## wurtzite zinc telluride (space group P6₃mc), +3% biaxial strain in the (0001) plane
PET-MAD-S 1.6 (machine-learned potential) results
strain energy: 15.29 meV/atom
mean biaxial stress (tension positive): 2.738 GPa

## Au10CdSn (space group C2), +1.5% biaxial strain in the (001) plane
SevenNet-l3i5 (machine-learned potential) results
strain energy: 1.560 meV/atom
mean biaxial stress (tension positive): 0.907 GPa